Q: What does r2SCAN+rVV10 give for the band of the bend of OH bonded to Si (one mode per cell) at the reacting site before the step Hf-O-H* + GaMe3 → Hf-O-GaMe2* + CH4 (earlier: HfCl4 binds at O-H and loses Cl as HCl, then H2O replaces the grafted group's Cl with OH, releasing HCl (three times)) on α-cristobalite SiO2(101) with a single-silanol density of 4.9 nm⁻² (simulation cell of 1.6 nm²) (remark: such values missed their lab check in r2SCAN+rVV10)?
A: The harmonic wavenumber is 1087 cm-1 and the harmonic wavenumber with D in place of H is 808 cm-1.

Task: estimate the r2SCAN+rVV10 result for SiHMe3 adsorbed on aminated monoclinic HfO2(001), with 3.8 bridging NH2 and 3.8 bridging OH per nm² (molecular adsorbate, areal density 0.95 nm⁻²) (remark: the surface is metastable, as it has a lower form).
Answer: deformation energy of the surface 0.05 eV, deformation energy of the adsorbate 0.04 eV, interaction energy of the deformed adsorbate and surface -0.69 eV and nonlocal dispersion term of the adsorption energy -0.37 eV

Q: What does rev-vdW-DF2 give for the dissociation step *Rh(CH2CHCH2)2(CH2CHCH) → *Rh(CH2CHCH2)2 + *CH2CHCH on the (100) facet of Rh (remark: this method missed its lab check; a bond is so stretched that an adsorbate may be little more than its pieces; the path may not begin at the reactant's pose)?
A: The activation barrier from the adsorbed reactant is 0.18 eV.

Q: What does r2SCAN+rVV10 give for the band of the bend of SiH bonded to three Si (the lower in wavenumber of 2 such; one mode per cell) at the reacting site after the step Si2H6(g) → SiH3* + SiH3* (at two bonded surface atoms (bare Si and bare Ge)) on H-terminated Si(110) (apart from the reaction site) (simulation cell of 1.3 nm²) (remark: not checked against measurements; the product may have lower forms)?
A: The infrared intensity (per cell, field normal to the surface) is 0.7 km/mol.

Task: estimate the CCSD(T) with measured sublimation enthalpies result for the reaction Ru(dmbd)(CO)3(g) + 2 HCHO(g) → Ru(s) + 3 C2H2(g) + 5 CO(g) + 4 H2(g) (dmbd: 2,3-dimethylbutadiene).
Answer: reaction enthalpy at 298 K 8.51 eV

Q: What does LAK on r2SCAN geometries give for an In atom (bonded to 5 O; 2.82 Å from the defect) at two interstitial H from a split H2 (charge 0; as one H on metal and a hydroxyl; the metals nearest to either H are Zn at 1.6 Å, Zn at 2.5 Å, In at 2.6 Å, In at 2.6 Å and In at 2.8 Å) in non-crystalline In–Ga–Zn oxide with [In]:[Ga]:[Zn] = 1:1:2 (remark: such values missed their lab check, which had only other elements; a learned potential made the glass)?
A: The quadrupole coupling C_Q of ¹¹⁵In is -140 MHz.

Q: What does r2SCAN give for Ga at the Σ3 (112)[1-10] symmetric tilt grain boundary in bcc Mo (substituting on the most open Mo site, one solute atom per 0.73 nm²) (remark: this method missed its lab check)?
A: The segregation energy from a substitutional site in bulk Mo (negative if bound) is -0.03 eV.

Task: estimate the DD-PBE0 on HSE06 geometries result for the Mg-Mg pair (MgAl–MgAl) in θ-Al2O3 (C2/m) (charge +1, spin 3/2, on the Al site with 4 O at a mean 1.77 Å and the Al site with 6 O at a mean 1.93 Å, about C1 symmetry, nucleus: Mg with 6 O at 1.96 to 2.12 Å, part of the defect, 2.06 Å from the atom with the most spin).
Answer: quadrupole coupling eQVzz/h of ²⁵Mg 6.46 MHz and net spin on the atom (in its Voronoi cell) -0.004 electrons

Q: What does LDA give for Nd-substituted Pbca ZrO2 (antipolar orthorhombic), Nd/(all cations) = 6.25%, compensating O vacancy site fraction = 1.56% (0% biaxial strain relative to the polar phase's (111) plane, lowest-energy orientation for this phase, one Zr30Nd2O63 SQS cell) (remark: not checked against measurements)?
A: The shortest edge of the pseudocubic cell is 5.017 Å, the middle edge of the pseudocubic cell is 5.065 Å and the longest edge of the pseudocubic cell is 5.229 Å.